DFT results

DFT-PBEsol gives AlInS3 (P63/mmc, hexagonal) a hole eff. mass (directional harmonic avg.) of 0.822 m_0, a Hill shear modulus of 32.44 GPa, a VRH-averaged elastic modulus E of 86.20 GPa, a stiffness matrix element C11 of 119.1 GPa and a stiffness matrix element C12 of 82.64 GPa.

DFT-PBE gives AlAs4BGa2 (Pm, monoclinic) a hole eff. mass (directional harmonic avg.) of 0.123 m_0.

DFT (r2SCAN) gives Cl3NiRb (P63/mmc, hexagonal) (biaxially strained by -1.5% in the (0001) plane) (remark: doubtful) a hole eff. mass (directional harmonic avg.) of 1.348 m_0.

rev-vdW-DF2 gives Ge2Lu2O5 (P-3m1, trigonal) a hole eff. mass (directional harmonic avg.) of 1.820 m_0.